DFT results

tetragonal BeS₄Zn₃ (I4̄2m) / r²SCAN / volume 18.1 Å³ per atom